crystal, symmetry, case, theory, result
Ta₂MoCo₉, "R3m, rhombohedral", -1.6% biaxial strain in the (0001) plane, DFT-PBEsol, average volume per atom 11 A^3/atom
AlBAs₂, "Amm2, orthorhombic", -, PBE+D3(BJ), D(E) averaged from about 0.4 eV below to about 0.4 eV above EF 0.110 states/eV per atom